Computed values

[ωB97M-V/C-PCM//B3LYP-D4] Si–N bond cleavage in Si(OH)3-NHBH2 (a cluster model of SiBN) by HF together with H3O⁺ in aqueous solution, 3 further explicit waters, etchant at 1 mol/L, its parts already together, associative path (remark: this method missed its lab check; ωB97M-V's Si-N barriers are far below those from measured etch rates): largest free energy barrier at 25 °C measured from the reactants or any preceding minimum = 71.8 kJ/mol, log10(k_Eyring/s⁻¹) per bond at 25 °C with 1 mol/L pre-associated etchant = 0.2
[r²SCAN+rVV10] (Y, P) co-doped monoclinic HfO2 (P21/c) with 9.38% Y and 9.38% P on the cation sites, stress-free, one quasi-random Hf26Y3P3O64 cell: monoclinic cell angle = 100.8 °, volume per cation site = 35.17 Å3
[ωB97M-V/C-PCM//B3LYP-D4] aqueous cleavage of the B-O bond of [B(OH)2F-OSiH3]⁻ (a cluster model of borosilicate glass) by acid hydrolysis with H3O⁺, 3 further explicit waters, etchant at 1 mol/L, dissociative path (remark: this method missed its lab check; the change with temperature is unreliable): lg(k/s⁻¹) per bond from Eyring theory at 80 °C and c(etchant) = 1 mol/L = 8.4, lg(k/s⁻¹) per bond from Eyring theory at 160 °C and c(etchant) = 1 mol/L = 9.3
[DFT (r2SCAN)] F at the Σ3 (111)[1-10] symmetric tilt grain boundary of bcc W, one solute atom per 0.70 nm² (remark: only its sign was checked against measurements): effect of solute on work of separation, per solute atom, Rice-Wang (positive = cohesion-enhancing, negative = embrittling), without solute rearrangement to other surface sites = -3.43 eV, segregation-induced change in ideal work of fracture per unit area, solute staying at its as-cleaved site = -0.79 J/m²
[HSE06-D3(BJ)//r²SCAN+rVV10] adsorbate-free GaN(10-10), etch step CHF3(g) → CF2 (near the surface, with no covalent bond to it) + F (on 1 Ga) + H (on 1 N) (CHF3 breaking its C-F bond), 0.99 nm² cell (remark: not checked against measurements): E_ads = E(surface + reactant) − E(surface) − E(reactant) = -0.48 eV, reaction energy from separated reactants to product = -0.06 eV
[DFT (r2SCAN)] Si dangling bond back-bonded to three N atoms near the interface of Si3N4 on the polar faces of GaN, 5.1 Å into the amorphous Si3N4 from interface 2, the N face, (000-1), of GaN against Si3N4, total charge 0, reaction: among the atoms of Si-H + NH3, a step that breaks Si-H, Si-H and N-H and forms Si-H, Si-H and H-N (remark: one path at one site in one model; a more direct path may be much lower; not checked against measurements): energy at the top of the reaction barrier, taking the isolated uncharged passivated site plus NH3 in vacuum as zero = 2.41 eV
[DFT (r2SCAN)] In-Ga-Zn oxide (amorphous, 4:1:1 metal atomic ratio), O atom (bonded to 2 In, 1 Ga and 1 Zn at 1.83 to 2.27 Å), defect-free, quenched sample 1 (remark: such values missed their lab check; a learned potential made the glass; the sign means little, as η is near 1): NQCC C_Q for ¹⁷O = -2.87 MHz, quadrupolar asymmetry = 0.95
[TASK on r²SCAN+rVV10 geometries] a shorted capacitor of polar (Pca21) HfO2 (001) between B-ended ZrB2(0001) electrodes, 8 cation planes thick, AlB2-type ZrB2 strained to fit the film, abrupt single-domain model, polarization counted from cubic fluorite (remark: the same calculation in r2SCAN+rVV10 missed its lab check; includes any change in the interface's bonding): ferroelectric modulation of the electron barrier height (polarisation away from minus towards the electrode) = -0.83 eV
[hybrid DFT (HSE06)] an O vacancy holding one H in amorphous Ga-Zn oxide (Ga:Zn = 1:1), mean over 9 sites with 2 Ga + 1 Zn around the site (remark: a learned potential made the glass; not checked against measurements; leaves out levels buried in the valence band; some of its traps are shallow in r2SCAN, and may ionise in a larger cell): E_KS − E_CBM for the filled defect level, q = -1 = -1.75 eV
[r²SCAN+rVV10] bare Ru(0001) surface, surface Ru atom (bonded to 9 Ru, and to O of the adsorbate; level with the adsorbate-free surface's top heavy atom) beside reacted AlMe2(OiPr) (split into C4H10AlO (on Ru) and CH3 (on Ru)), coverage 0.99 per nm² (remark: other products may be lower): shortest Ru–Ru bond = 2.59 Å, longest Ru–Ru bond length = 2.76 Å, distance from surface Ru to the bonded O atom of the adsorbate = 2.16 Å
[LAK ΔSCF on r²SCAN geometries] In-Ga-Zn oxide (amorphous, 2:2:1 metal atomic ratio), In atom (neighbours O at 2.09, 2.14, 2.17, 2.20 and 2.39 Å; nearest metal Ga at 3.08 Å; 3.12 Å from the defect) at interstitial H (charge +1; as a hydroxyl; nearest metals Ga at 2.5 Å, Ga at 2.5 Å, In at 2.6 Å, Ga at 2.7 Å and In at 3.1 Å) (remark: not checked against measurements; a learned potential made the glass; without the cell's charged background, about 0.2 eV higher per unit of positive charge): In 3d core-level binding energy shift relative to the In average in the defect-free film = 0.72 eV
[HSE06 on r²SCAN geometries] low-density amorphous structure of InGaZnO4 at 4.75 grams per cubic centimetre, Ga atom (bonded to 4 O; 3.72 Å from the defect) at an O vacancy holding one H (charge -1; as H on metal; the missing O was bonded to 1 In, 1 Ga and 1 Zn; nearest metals In at 2.0 Å, Zn at 2.0 Å, Ga at 2.0 Å, Ga at 3.0 Å and Zn at 3.7 Å) (remark: such values missed their lab check; a learned potential made the glass; it may ionize in a larger cell; metals trap two of the electrons, and in HSE06 such forms are almost never as stable as charge +1): ⁷¹Ga quadrupolar coupling constant C_Q = -14.3 MHz